First-principles data

Crystal; Space group; Case; Method; Remark; Result; expt.
the reaction Al(N(CH3)2)2(Cp)* → Al(N(CH3)2)(Cp)* + N(CH3)2* on Al-terminated Al3Ti(110); -; -; RPBE//rev-vdW-DF2; -; "transition-state energy relative to the adsorbed reactant 0.36 eV; transition-state level on the energy profile, with the gas-phase reactant as zero -0.38 eV"; -
gaseous SbS⁻; -; triplet, anion of: antimony monosulfide; ωB97X-D3(BJ); -; "zero point energy (ZPE) 0.028 eV; harmonic wave number ν̃_harm 452 cm^-1"; -
H_i near the a-HfO₂/a-SiO₂ interface; -; 0.5 Å into the amorphous SiO2 from interface 2, bonded to 1 O at charge +1, bonded to 1 Si at charge -1; HSE06; "one site in one model; a metastable level; the H stays a proton, with its electrons on the stack's own atoms; this method missed its lab check; includes rebonding"; "vertical trap level E_T − E_V(a-HfO₂) for charge 0 → -1 5.68 eV; E(q = -1, geometry of q = 0) − E(q = -1, relaxed geometry) 3.13 eV; mass-weighted structural difference between the equilibrium geometries in charge states 0 and -1 16.5 amu^½ Å"; -
amorphous Si₃N₄ terminated with 4.3 F atoms and 4.3 NH groups per nm²; -; "etch step (*N)SiF3 + HF(g) + HF(g) → *NH + HF(g) + SiF4(g) (HF breaking the last Si-N back bond, with a second HF as the proton's relay; once the site has reacted with 2 HF), at the Si that starts bonded to F at 1.57, F at 1.57, F at 1.58 and N at 1.68 Å, whose 1.68 Å bond breaks, 1.16 nm² cell"; rev-vdW-DF2//r2SCAN+rVV10; "not checked against measurements; its edge-sharing tetrahedra may be unusually reactive; one patch of a glass that a learned potential made; one site of one small amorphous model; the reference surface relaxed to a lower form; the surface is metastable, as it has a lower form"; "reaction energy ΔE_r (free reactants → free products) -0.39 eV; ΔE (separated reactants → adsorbed products) -1.02 eV; combined desorption energy of the two volatile products 0.63 eV"; -
adsorbed titanium cluster of 4 atoms on clean TaC(100); -; lowest form found, unreacted with the surface; PBEsol; "the same calculation in r2SCAN+rVV10 missed its lab check; its magnetic state differs between methods"; "−E_form per atom of the adsorbed cluster, relative to isolated adatoms (positive = stable) 1.03 eV; energy required to detach a single atom from the cluster onto the bare surface as an isolated adatom 1.99 eV; ΔE per atom relative to bulk metal 0.47 eV; binding energy per atom relative to free atoms (positive = bound) 5.35 eV; energy to split into supported clusters of 2 and 2 atoms 1.87 eV"; -
bare (111) face of copper; -; "tricarbonyl(trimethylenemethane)ruthenium adsorbed on a full inhibitor layer of hexafluoroacetylacetone (enol) (bound by Hhfac → C5HO2F6* + ½ H2; 2.7 per nm²), less one molecule per cell,, 1.48 nm² cell"; r2SCAN+rVV10; the inhibitors move aside, over an unknown barrier; "closest approach of the molecule's C to any surface Cu atom 2.08 Å; height of the precursor Ru atom above the topmost heavy atom of the undisturbed layer -2.6 Å; adsorbate net charge from Bader analysis -0.54 e"; -
WSi₂; -; (3 3 2̄) face, C11b structure, unreconstructed, vicinal to (110), third lowest-energy edge termination in PBEsol at midway chemical potentials, whose least coordinated atom is W with 5 neighbours, with 1 fewer Si atom per period than the crystal and its terraces would have; LDA on rescaled PBEsol geometries; not checked against measurements; surface energy (chemical potentials midway between the pure elements' limits) 3.12 J m-2; -
bare (111) face of platinum; -; inhibitor layer of butanethiol (bound by BuSH → C4H9S* + ½ H2), 1.67 nm² cell; r2SCAN+rVV10; this method missed its lab check on layers' densities and losses; "stepwise reaction energy per added molecule for a coverage increase from 0 to 0.6 molecules/nm² -2.19 eV; stepwise reaction energy per added molecule for a coverage increase from 0.6 to 1.2 molecules/nm² -2.36 eV; stepwise reaction energy per added molecule for a coverage increase from 1.2 to 1.8 molecules/nm² -1.92 eV; stepwise reaction energy per added molecule for a coverage increase from 1.8 to 2.4 molecules/nm² -2.02 eV; stepwise reaction energy per added molecule for a coverage increase from 2.4 to 3.6 molecules/nm² -1.66 eV; stepwise reaction energy per added molecule for a coverage increase from 3.6 to 4.2 molecules/nm² -1.78 eV"; -
ZrO₂:Ge (Pca2₁, Ge on 6.25% of cation sites); -; (001) film at -3% biaxial strain, one quasi-random Zr30Ge2O64 cell, lowest unconstrained path found for polarization reversal in 32 formula units; r2SCAN; "not checked against measurements; the path passes a structure below both polar states"; polarization switching barrier 7.8 meV per formula unit; -
amorphous 2:1:1 indium-gallium-zinc oxide; -; O atom (bonded to 3 In and 1 Zn at 2.05 to 2.24 Å), defect-free, quenched sample 2; r2SCAN with semicore states; "such values missed their lab check; a learned potential made the glass"; C_Q (e²qQ/h) of ¹⁷O -2.47 MHz; -
a-InGaZnO₄ (cooling rate 270 K/ps); -; "O atom (bonded to 2 Ga and 1 Zn; 2.97 Å from the defect) at an O vacancy holding two H (charge +2; as one H on metal and a hydroxyl; the missing O was bonded to 2 In and 2 Ga; nearest metals Ga at 1.8 Å, In at 2.0 Å, Ga at 2.4 Å, In at 2.6 Å and In at 3.7 Å)"; r2SCAN; "such values missed their lab check; a learned potential made the glass"; "C_Q (e²qQ/h) of ¹⁷O 5.08 MHz; electric field gradient asymmetry parameter 0.84"; -
NaCl-type MgO with 2 Be substituted for Mg per 16 formula units; -; one quasi-random cell, (001) film at +2% biaxial strain, space group P1, pseudocubic axes a ≤ b; r2SCAN+rVV10; "not checked against measurements; includes local shifts around the defects"; "mean Mg polar displacement ⟨u_a⟩ 0.032 Å; average b-axis polar displacement of magnesium atoms 0.020 Å; average polar shift of Mg in the c direction 0.022 Å; formal-charge ionic polarization 20.4 μC/cm2"; -
the gas-phase dissociation BOCl → BO + Cl; -; -; ωB97M-V//ωB97X-D3(BJ); not checked against measurements; bond cleavage energy at 0 K 5.26 eV; -
amorphous 1:1:2 indium-gallium-zinc oxide; -; metal with a share of the trapped electrons at an O vacancy (charge 0); r2SCAN; "such values missed their lab check; a learned potential made the glass; some sites may ionize in a larger cell; most sites include a lasting rearrangement of the glass"; "magnitude of the ⁶⁷Zn quadrupole coupling constant C_Q, averaged over 5 sites where the metal is Zn 21.7 MHz; min abs(C_Q) of ⁶⁷Zn over 5 sites where the atom is Zn 8.9 MHz; maximum magnitude of the ⁶⁷Zn quadrupolar coupling constant C_Q over 5 sites where that atom is Zn 39.1 MHz; 1σ variation over 5 Zn sites in the unsigned ⁶⁷Zn NMR quadrupolar coupling C_Q 15.0 MHz"; -
the reactant complex of the gas-phase oxidative addition Ir(EtCp) + CH3OH → IrH(CH3O)(EtCp); -; triplet; PW6B95-D3(BJ)//ωB97X-D3(BJ); "not checked against measurements; strong spin-orbit coupling is left out"; enthalpy at 298 K with respect to the infinitely separated reactants -95.4 kJ mol⁻¹; -
AlRu; No. 221; freestanding [110]-oriented nanowire, 0.98 nm in diameter,, 24 atoms per repeat, as Al12Ru12; r2SCAN; magnetic here, unlike the bulk, perhaps spuriously; electronic density of states at the Fermi energy, N(E_F) 0.648 states/(eV atom); -
SiH₂ on the bare iridium (111) surface; -; coverage 0.98 per nm², reacted: split into SiH (on Ir) and H (on Ir), 1 Si-H bond opened; r2SCAN+rVV10; -; "shortest Si(adsorbate)-Ir(surface) bond length 2.30 Å; shortest H(adsorbate)-Ir(surface) bond length 1.59 Å"; -
Mo(110), with half a layer of O in threefold hollows (2×1); -; "surface Mo atom (bonded to 2 O, H and 10 Mo, and to C of the adsorbate; 1.1 Å below the adsorbate-free surface's top heavy atom) beside intact adsorbed MgCp2, coverage 0.89 per nm²"; r2SCAN ΔSCF on r2SCAN+rVV10 geometries; "its lab check passed, but had no case like this; partly dissociated, with a bond stretched by over 18%"; "Mo 3d5/2 binding energy (referenced to the Fermi level, calibrated to one measured line) 228.37 eV; Mo 3d5/2 binding energy shift relative to the substrate peak 0.48 eV; initial-state part of BE(Mo 3d5/2) − BE(substrate Mo 3d5/2) 0.53 eV; screening component of the substrate-referenced molybdenum 3d5/2 binding-energy shift -0.05 eV"; -
amorphous In-Zn-O with In:Zn = 1:3; -; O atom (neighbours Zn at 1.96 Å (which has 4 O), Zn at 1.98 Å (4 O), In at 2.06 Å (5 O), Zn at 2.34 Å (5 O)), defect-free, quenched sample 4; r2SCAN; "not checked against measurements; a learned potential made the glass"; ΔE_B(O 1s, initial state) with respect to the pristine-film O average 0.02 eV; -
tellurium atom replacing sulfur in a free-standing 1T-SnS₂ monolayer; -; -; r2SCAN+rVV10; a further charge may be stable; q at E_F = E_VBM + E_g/2 0.00 e; -
Zr5AlSn3; P63/mcm; r2SCAN structure; r2SCAN+SOC; -; "ρλ along the a axis at constant λ 38.3 ×10⁻¹⁶ Ω m²; resistivity–mean free path product for transport along c, constant-λ approximation 12.5 ×10⁻¹⁶ Ω m²; ρλ product (constant mean free path, from the direction-averaged conductivity) 22.7 ×10⁻¹⁶ Ω m²"; -
gaseous PtBr(CO)2; -; name: bromodicarbonylplatinum; ωB97M-V without VV10//ωB97X-D3(BJ); not checked against measurements; mean static electronic polarisability 13.5 Å3; -
gaseous tantalum pentabromide (TaBr5); -; "Br atom (bonded to Ta; Br-Ta 2.42 Å; one of 3 alike), isolated molecule"; r2SCAN on r2SCAN+rVV10 geometries; -; "ground-state partial charge on Br from Bader analysis -0.42 e; Br Bader charge (core-hole state, incl. hole charge) 0.16 e"; -
amorphous Ga-Zn-O with Ga:Zn = 2:1; -; Zn atom (bonded to 4 O at 1.92 to 2.01 Å), defect-free, quenched sample 2; r2SCAN; "such values missed their lab check; a learned potential made the glass"; "electric quadrupole interaction constant C_Q(⁶⁷Zn) 10.1 MHz; electric field gradient asymmetry parameter 0.74"; -
gaseous CH2FCHF2; -; name: 1,1,2-trifluoroethane; ωB97X-D3(BJ); -; "zero point energy (ZPE) 1.468 eV; lowest harmonic vibrational frequency 117 cm^-1; maximum harmonic wavenumber ν̃_max 3156 cm^-1"; -
SiH2 adsorbed on amorphous HfO2 with 6.7 OH per nm²; -; coverage 0.84 per nm², reacted: SiOH3 (with OH from the surface, on O); HSE06-D3//r2SCAN+rVV10; "not checked against measurements; one small patch, and a learned potential made the glass; other products may be lower"; energy change on reactive adsorption of the gas-phase molecule (negative if exothermic) -1.19 eV; -
methylated a-SiO₂ representing SiOCH, with surface densities of 2.8 nm⁻² for Si-CH₃ and 1.4 nm⁻² for OH; -; reaction O-H* + PH2(tBu) → O-PH2* + isobutane (PH2(tBu) = (tert-butyl)phosphine), 1.45 nm² cell; r2SCAN+rVV10; "not checked against measurements; one patch of a glass that a learned potential made; the slab may have a lower form"; net reaction energy with reactants and products at infinite separation -0.32 eV; -
B2 YRh; Pm-3m; r2SCAN structure; r2SCAN+SOC + Boltzmann transport with a constant relaxation time; "the same calculation in r2SCAN missed its lab check on Hall coefficients for a constant mean free path; the mean Hall coefficient's sign depends on the scattering that is assumed"; ordinary Hall coefficient for ω_cτ ≪ 1 at 295 K (R_H < 0 for electrons) -0.084 ×10⁻¹⁰ m³/C; -
wurtzite ZnO; -; As substituting for O, charge +1, spin 1, about C1 symmetry, nucleus: Zn with 3 O at 1.92 Å and 1 As at 2.47 Å, 2.47 Å from the atom with the most spin; PBEsol on HSE06 geometries; the isotropic part lacks core polarization; "isotropic hyperfine coupling constant of ⁶⁷Zn 0.37 MHz; ⁶⁷Zn dipolar hyperfine coupling T (A∥ = a_iso + 2T) 5.22 MHz"; -
Ni₂LaSi₂; No. 139; -; r2SCAN; -; "cell length a 4.097 Å; lattice parameter c 9.702 Å"; a = 4.111, c = 9.69 Å (BaAl4 type)
aqueous conversion of [Ce(HPO4)(H2O)8]⁺ (tricapped trigonal prismatic, doublet, ligand bound by 1 phosphoryl O, protonated at phosphoryl O) to [Ce(HPO4)(H2O)6]⁺ (capped trigonal prismatic, doublet, ligand bound by 1 phosphoryl O, protonated at phosphoryl O); -; "balanced by liquid water; ligand, in any protonation state: phosphate"; r2SCAN-D4/SMD//B3LYP-D4 with no outer waters; "not checked against measurements; Ce's f orbital was held fixed, which can move it by several kJ/mol"; ΔG⦵ at 25 °C 14.0 kJ mol⁻¹; -
oxygen vacancy near the a-SiO₂/a-InGaZnO₄ interface; -; 3.1 Å into the amorphous InGaZnO4 from interface 2, at a site bonded to 1 Ga + 1 In + 1 Zn; r2SCAN; "one site in one model; the glass itself may hold the carrier; not converged with the cell's size; a lower structure may be missing; the same calculation in HSE06 missed its lab check"; ε(+2/0) − E_VBM, a-InGaZnO₄ 1.46 eV; -